DFT results

Formula & Symmetry & Functional & Theoretical smallest direct band-gap energy E$_{g}$,dir [eV] \\
\hline
orthorhombic BaCu$_{2}$O$_{3}$ & Cmmm & HSE & 3.41 \\